formula; space group; case; theory; remark; result
cubic MnCo₂Pb; Fm-3m, #225; -; PET-OMat-S (machine-learned potential); -; enthalpy of formation 0.24 eV atom⁻¹
Hf2GaN; R3m; -; OFR2; -; mean atomic volume 15.1 Å³/atom
orthorhombic RhCu₅; Cmmm, #65; under +5.4% shear between [100] and [001]; r2SCAN meta-GGA; -; minimum optical phonon frequency ω_min at the Γ point (imaginary modes negative) 141.9 1/cm
tetragonal CdPt₅As; P4/mmm, #123; at the lattice parameters of CdPt₅P; PET-OMat-S (machine-learned potential); -; minimum optical phonon frequency ω_min at the Γ point (imaginary modes negative) 66.00 1/cm
orthorhombic Nb₂WTiSi₄; Pmm2, #25; -; MACE-MPA-0 (machine-learned potential); doubtful: it relaxed to a cell whose proportions differ from the given one's by over 8%; enthalpy of formation -0.30 eV atom⁻¹
cubic MgYCuZn; F-43m, #216; at the lattice parameters of MgScCuZn; SCAN; -; "DOS near E_F (about ±0.2 eV) 0.443 states/eV per atom; ⟨v_F⟩ 5.799 10⁵ m/s"
tetragonal ordered W₀.₅Mo₀.₅Pt₂; P4/mmm, #123; uniaxial strain ε = +2.4% along [001]; r2SCAN meta-GGA; -; average strain perpendicular to the loading direction -0.699 %
In5Ga2P5As2; R3m; at 1 GPa; r2SCAN meta-GGA; -; theoretical lowest direct bandgap 0.582 eV
monoclinic TaGaB; P2₁/m, #11; -; HSE06 hybrid DFT; -; "DOS near E_F (about ±0.4 eV) 0.260 states/eV per atom; frequency of the highest optical mode at Γ in the computed cell 884.5 1/cm"
monoclinic CrAgTe₄; P2/m, #10; -; HSE06 hybrid DFT; not the ground state; "DOS near E_F (about ±0.2 eV) 0.188 states/eV per atom; spin polarization near the Fermi level 10.39 %; largest single-site spin moment (m_max) 3.402 μB"
BeCdGe2As4; I-4; +2% uniaxial strain along [001]; PET-OMat-S (machine-learned potential); -; minimum optical phonon frequency ω_min at the Γ point (imaginary modes negative) 65.12 1/cm
orthorhombic ordered Ba₀.₂₅Sr₀.₇₅CaSb; Amm2, #38; -; DFT (PBEsol); -; mean atomic volume 34.0 Å³/atom
tetragonal HfSH₂; I4mm, #107; -; PET-OMat-S (machine-learned potential); -; enthalpy of formation -0.78 eV atom⁻¹
tetragonal MgAs₂; I4₁22, #98; -; DFT-LDA; -; theoretical band-gap energy 0.70 eV
cubic NbNi₃; Pm-3n, #223; -; PET-OMat-S (machine-learned potential); doubtful: the cell is unstable against strain in DFT; "elastic stiffness coefficient c11 380.7 GPa; elastic stiffness coefficient c12 113.3 GPa; elastic stiffness coefficient c44 -6.02 GPa"
Zr2Ni2Sn; Cmmm; -0.75% biaxial strain in the (010) plane; r2SCAN meta-GGA; without LO-TO splitting; maximum zone-center phonon frequency (no LO-TO splitting) 255 1/cm
tetragonal ordered NaBa₀.₅Sr₀.₅Bi; P-4m2, #115; -; HISS; -; theoretical band-gap energy 1.37 eV
trigonal Cd₂SnS₃; P-3m1, #164; -; mBJ; -; effective mass of electrons 0.27 m₀
ScRhAu4; C2/m; -; DFT (PBEsol); -; mean atomic volume 16.6 Å³/atom
tetragonal ordered Cs₀.₅K₀.₅InPb; P4mm, #99; -; SOGGA; -; "Hill-averaged shear modulus G_H 8.26 GPa; Hill Young's modulus E_H 21.20 GPa; elastic stiffness coefficient c11 37.56 GPa; elastic stiffness coefficient c12 18.42 GPa; elastic stiffness coefficient c13 8.89 GPa; elastic stiffness coefficient c33 16.46 GPa"
hexagonal tricobalt nitride (Co₃N); P6₃22, #182; -2.25% equibiaxial strain in (11-20); PBEsol+DMFT; -; "largest lasting magnetic moment of any d shell in the paramagnetic regime 0.473 μB; maximum short-time (τ = 0) d-shell moment 1.541 μB; ratio of the quasiparticle effective mass to the band mass 1.964"
tetragonal Hf₃Te₂; I4/mmm, #139; -0.75% equibiaxial strain in (001); rVV10; -; minimum optical phonon frequency ω_min at the Γ point (imaginary modes negative) 58.49 1/cm
monoclinic Na₂Ga₂OSe₃; C2, #5; uniaxial strain ε = -1% along [010]; r2SCAN meta-GGA; -; low-frequency dielectric constant 9.6
orthorhombic Ga₂AlN₃; Cmc2₁, #36; -; BEEF-vdW; -; enthalpy of formation -0.76 eV atom⁻¹